Calculated properties

Formula & Case & Method & Remark & Result \\
\hline
nitrogen vacancy near the interface of (0001)-oriented GaN with Al2O3 & 4.1 Å deep in GaN from interface 1, the Ga-polar (0001) face of GaN in contact with Al2O3, 4-fold Ga coordinated & r²SCAN & one site in one model; the same calculation in HSE06 missed its lab check & (+1/0) charge transition level above the VBM of GaN 2.29 eV \\
N3≡Ga• dangling bond near the Si3N4/GaN polar-face interfaces & 0.6 Å inside GaN from interface 1, Si3N4/GaN on the (0001) Ga face & HSE & one site in one model; the defect moves or rebonds away from this site; this method failed its lab check on Si and SiC & (+1/-1) charge transition level above the VBM of GaN 2.44 eV; trap level (+1/-1) below EC of GaN 0.78 eV; trap energy ET − EV for the +1/-1 transition, with respect to the a-Si3N4 valence band 1.90 eV; trap depth below the conduction band of amorphous Si3N4, +1/-1 transition 2.54 eV \\